First-principles data

When the transition state in the aqueous cleavage of the Ge-H bond of GeH3-H by water (helped by H3PO4) (3 further explicit waters, etchant at 1 mol/L, direct path with no adduct; at this point: Ge-O forms, Ge-H breaks and 2 H transfers) is calculated with ωB97M-V/SMD//B3LYP-D4, the bond order (Wiberg) of the Ge–H linkage to the departing fragment is 0.32, the IAO net charge q(Ge) of the central atom is 0.68 e, the IAO charge on the leaving H is -0.11 e and the Ge-O Wiberg bond order (forming bond) is 0.29.